{"formula": "GeSi₅N₈", "sg": "Pm", "case": "point defect V_Si⁰ (site 2 of 5), 28-atom cell", "xc": "rVV10", "net spin moment of the cell [μB]": 3.999, "largest spin moment on one atom [μB]": 0.653}
{"formula": "w-BN", "sg": "P63mc", "case": "neutral H interstitial, 36-atom cell", "xc": "DFT-PBE", "net spin moment of the cell [μB]": 1, "largest spin moment on one atom [μB]": 0.586}